amorphous In-Ga-Zn oxide (In:Ga:Zn = 5:1:6), O atom (bonded to 3 In and 1 Zn; 3.23 Å from the defect) at an O vacancy holding one H (charge -1; as H on metal; the missing O was bonded to 4 Zn; nearest metals Zn at 1.8 Å, Zn at 1.9 Å, Zn at 2.1 Å, Zn at 2.1 Å and Ga at 3.5 Å); DFT-r2SCAN (remark: such values missed their lab check; a learned potential made the glass; it may ionize in a larger cell; metals trap two of the electrons, and in HSE06 such forms are almost never as stable as charge +1; the sign means little, as η is near 1); ¹⁷O C_Q: 1.51 MHz; electric-field-gradient (EFG) asymmetry η: 0.91